Simulation summary

Cu₂ZnGeS₄(001) [I4̄2m]/Cs₂TeBr₆(100) [Fm3̄m] / r2SCAN+rVV10 with HSE06 band edges / valence offset (film less substrate): 0.850 eV / conduction offset (film less substrate): 0.0741 eV
KAs(001) [P2₁2₁2₁]/RbLaSe₂(101̄4) [R3̄m] / r2SCAN+rVV10 with HSE06 band edges / valence offset (film less substrate): 1.76 eV / conduction offset (film less substrate): 0.231 eV
ZnSe(100) [F4̄3m]/BaSrTi₂O₆(110) [I4mm] [perovskite (100)], fit 2 / r2SCAN+rVV10 with HSE06 band edges / valence offset (film less substrate): 1.71 eV / conduction offset (film less substrate): 0.751 eV
Fd-3m MgSc2S4(100) on Fm-3m BaSe(100) / r2SCAN+rVV10 with HSE06 band edges / valence offset (film less substrate): -1.34 eV / conduction offset (film less substrate): -1.40 eV
GaN(110) [F4̄3m]/SrMg₂As₂(101̄1) [P3̄m1] / r2SCAN+rVV10 with HSE06 band edges / valence offset (film less substrate): -1.16 eV / conduction offset (film less substrate): -0.0112 eV
MgF₂(100) [P4₂/mnm]/GaP(110) [F4̄3m] / r2SCAN+rVV10 with HSE06 band edges / valence offset (film less substrate): -6.07 eV / conduction offset (film less substrate): 1.35 eV
Sb₂S₃(100) [Pnma]/ZrGeTe₄(010) [Cmc2₁] / r2SCAN+rVV10 with HSE06 band edges / valence offset (film less substrate): -0.869 eV / conduction offset (film less substrate): 0.278 eV
ScNbO₄(010) [P2/c]/Ta₂O₅(111) [C2/c] / r2SCAN+rVV10 with HSE06 band edges / valence offset (film less substrate): -0.492 eV / conduction offset (film less substrate): -0.0424 eV
CaCd₂P₂(101̄1) [P3̄m1]/ScAlN₂(110) [Pmc2₁] [wurtzite (10-10)] / r2SCAN+rVV10 with HSE06 band edges / valence offset (film less substrate): 1.60 eV / conduction offset (film less substrate): -0.993 eV
Ba₂SnO₄(001) [I4/mmm]/Ge₂As₂Te₅(0001) [P3̄m1] / r2SCAN+rVV10 with HSE06 band edges / valence offset (film less substrate): -0.856 eV / conduction offset (film less substrate): 3.11 eV
CdSe(101̄0) [P6₃mc]/CaO(100) [Fm3̄m] / r2SCAN+rVV10 with HSE06 band edges / valence offset (film less substrate): 0.772 eV / conduction offset (film less substrate): -3.08 eV
ZnSiO₃(110) [C2/c]/Ga₂O₃(101̄1) [R3̄c] / r2SCAN+rVV10 with HSE06 band edges / valence offset (film less substrate): -0.153 eV / conduction offset (film less substrate): 0.762 eV